{"formula": "unsupported (110) slab of rutile GeO2 (space group P42/mnm) containing 4 cation layers", "case": "bare", "xc": "r2SCAN+rVV10", "remark": "not checked against measurements", "average Bader charge on the cations of cation plane 1, counting inwards from the surface (mean of the two sides) [e]": 2.52, "average Bader charge on the cations of cation plane 2, counting inwards from the surface (mean of the two sides) [e]": 2.59}
{"formula": "vacuum-separated ZrO2 (101) slab containing 3 cation layers and constructed from the monoclinic structure (space group P21/c)", "case": "bare", "xc": "r2SCAN+rVV10", "remark": "not checked against measurements; it may have no barrier to the lower form; only metastable", "average Bader charge on the cations of cation plane 1, counting inwards from the surface (mean of the two sides) [e]": 2.53, "average Bader charge on the cations of cation plane 2, counting inwards from the surface (mean of the two sides) [e]": 2.63}
{"formula": "vacuum-separated Hf0.5Zr0.5O2 (001) slab containing 6 cation planes and constructed from the non-centrosymmetric orthorhombic structure (space group Pca2_1)", "case": "polar axis c, Hf and Zr in alternate planes, at +1.5% biaxial strain, bare, faces named by its polarization as cut", "xc": "r2SCAN+rVV10", "remark": "not checked against measurements; the film left that phase as it relaxed, and what it became depends on the search", "average cation Bader charge in cation layer 1 (counted from the positive polar surface) [e]": 2.58, "average cation Bader charge in cation layer 2 (counted from the positive polar surface) [e]": 2.65, "average cation Bader charge in cation layer 3 (counted from the positive polar surface) [e]": 2.66, "average cation Bader charge in cation layer 4 (counted from the positive polar surface) [e]": 2.66, "average cation Bader charge in cation layer 5 (counted from the positive polar surface) [e]": 2.65, "average cation Bader charge in cation layer 6 (counted from the positive polar surface) [e]": 2.58}
{"formula": "vacuum-separated HfO2 (101) slab containing 8 cation planes and constructed from the non-centrosymmetric orthorhombic structure (space group Pca2_1)", "case": "polar axis c, with 1 × (NH2⁻ added on the positive face and H⁺ added on the negative face) per 36 Å² cell", "xc": "r2SCAN+rVV10", "remark": "not checked against measurements", "average cation Bader charge in cation layer 1 (counted from the positive polar surface) [e]": 2.59, "average cation Bader charge in cation layer 2 (counted from the positive polar surface) [e]": 2.64, "average cation Bader charge in cation layer 3 (counted from the positive polar surface) [e]": 2.67, "average cation Bader charge in cation layer 4 (counted from the positive polar surface) [e]": 2.66, "average cation Bader charge in cation layer 5 (counted from the positive polar surface) [e]": 2.66, "average cation Bader charge in cation layer 6 (counted from the positive polar surface) [e]": 2.66}